Calculated properties

Within PBEsol, ZnInAgSiTe4 (space group I-4) (remark: without LO-TO splitting) is found to have a top optical phonon of 222 cm-1.

Within N12, YSb2O4Cl (space group P4/mmm) is found to have an energy of formation of -2.1 eV/atom.